Simulation summary

r²SCAN+rVV10 gives cubic KCo4Sb12 (space group Im-3) a density of 7.61 g cm⁻³, a signed distance to the hull of all other phases (positive above) of 2 meV per atom, an energy of cohesion of 3.37 eV/atom and an electronic density of states at the Fermi level N(E_F) of 0.20 per eV per atom.